Q: What does DD-PBE0 on HSE06 geometries give for the Hg_Ge defect in rutile GeO2 in No. 136 (charge +1, spin 1/2, about D2h symmetry, nucleus: Hg with 6 O at 2.00 to 2.08 Å, part of the defect and with the most spin) (remark: the isotropic part lacks core polarization)?
A: The isotropic hyperfine constant a_iso of mercury-199 is -1047 MHz and the anisotropic ¹⁹⁹Hg hyperfine constant b (A∥ = a + 2b) is 141 MHz.

Task: estimate the DFT-HSE06 result for the Hg_Si defect in beta-Si3N4 in No. 176 (charge -1, spin 1/2, about Cs symmetry, nucleus: Hg with 4 N at 2.07 to 2.16 Å, part of the defect, 2.16 Å from the atom with the most spin) (remark: the isotropic part lacks core polarization).
Answer: isotropic hyperfine constant a_iso of mercury-199 -1016 MHz and anisotropic ¹⁹⁹Hg hyperfine constant b (A∥ = a + 2b) 153 MHz